{"compound": "bare Cu(111)", "system": "surface Cu atom (bonded to 9 Cu, and to In of the adsorbate; level with the adsorbate-free surface's top heavy atom; one of 3 alike) beside the adsorbed product of the step InMe3 → InMe2* + Me*, coverage 1.14 per nm²", "method": "r2SCAN ΔSCF on r2SCAN+rVV10 geometries", "remark": "its lab check passed, but had no case like this; the product may have lower forms", "Cu 2p3/2 binding energy (referenced to the Fermi level, calibrated to one measured line) [eV]": 932.74, "Cu 2p3/2 binding energy shift relative to the substrate peak [eV]": -0.06, "initial-state contribution to the substrate-referenced copper 2p3/2 binding-energy shift [eV]": -0.08, "core-hole screening contribution to the Cu 2p3/2 BE shift relative to the substrate signal [eV]": 0.02}